DFT results

compound	symmetry	method	volume-normalised absorption cross-section of a small spherical particle in water over 400–700 nm [μm²/μm³]	volume-normalised absorption cross-section of a small spherical particle in water over 700–1350 nm [μm²/μm³]
VRuIr2	Ama2	r²SCAN	5.1	2.7
monoclinic In<sub>2</sub>Sr<sub>3</sub>Zn<sub>2</sub>	C2/m	r²SCAN	33	5.4
tetragonal Ga<sub>12</sub>La<sub>2</sub>Pd	P4/nbm	r²SCAN	10	3.9
tetragonal Cu<sub>4</sub>Ni<sub>2</sub>Sr	I4/mmm	r²SCAN	18	5.2
monoclinic Ag<sub>2</sub>Au<sub>3</sub>Zn<sub>8</sub>	C2/m	r²SCAN	13	2.2
rhombohedral AgCu<sub>6</sub>Zn<sub>12</sub>	R-3	r²SCAN	13	2.8
Sr4La2Sb3O2	I4/mmm	r2SCAN+rVV10	8.8	2.3
CaAg5Ga2	Immm	r²SCAN	30	3.5
hexagonal CrNi<sub>7</sub>	P-6m2	r²SCAN	15	3.2
rhombohedral Au<sub>2</sub>Ca<sub>4</sub>Pd	R-3m	r²SCAN	39	5.4
tetragonal Cu<sub>2</sub>PrSi<sub>2</sub>	I4/mmm	r²SCAN	15	6.7
tetragonal NiPdV<sub>2</sub>	P4/mmm	r²SCAN	10	4.5
orthorhombic F<sub>7</sub>Pb<sub>2</sub>Rb	Cmmm	r²SCAN	1.6	32
tetragonal Al<sub>4</sub>EuNiSi<sub>2</sub>	P4/mmm	r²SCAN	9.9	4.8
Sr3Ni3Cu	Cmcm	r²SCAN	20	6.7
tetragonal Cu<sub>2</sub>GaLaP	I4mm	r²SCAN	14	6.3
orthorhombic Mg<sub>2</sub>Sn<sub>3</sub>Y	Cmmm	r²SCAN	14	3.8
tetragonal In<sub>5</sub>Se	P4/mmm	r²SCAN	8.4	1.8
orthorhombic Ge<sub>6</sub>Nd<sub>2</sub>Zn<sub>3</sub>	Cmcm	r²SCAN	9.0	3.5
orthorhombic Pd<sub>2</sub>YZn<sub>10</sub>	Fmmm	r²SCAN	19	2.9
orthorhombic IrTi<sub>2</sub>Zn<sub>5</sub>	Pbam	r²SCAN	17	4.6
monoclinic I<sub>6</sub>SnTe	C2/m	r2SCAN+rVV10	25	4.3
TbGa6	P4/nbm	r²SCAN	7.8	2.6
tetragonal BaMgRh	P4/nmm	r²SCAN	19	6.7
SrAg2O3	Pmmn	r²SCAN	35	0.93
monoclinic SbSc<sub>4</sub>SeTe<sub>2</sub>	P2/m	r²SCAN	16	13
tetragonal Ge<sub>2</sub>Rh<sub>5</sub>Sc<sub>2</sub>Zn	P4/mbm	r²SCAN	16	4.0
hexagonal CuN<sub>2</sub>STi<sub>4</sub>	P-6m2	r²SCAN	17	5.3
tetragonal PtSn<sub>4</sub>	P4/nbm	r²SCAN	10	3.0
orthorhombic Al<sub>5</sub>Cu<sub>4</sub>La<sub>2</sub>	Fmmm	r²SCAN	14	4.4
hexagonal Ga<sub>2</sub>Mg<sub>3</sub>Y<sub>3</sub>Zn	P-62m	r²SCAN	18	4.9
tetragonal CuNpOP	P4/nmm	r²SCAN	18	5.1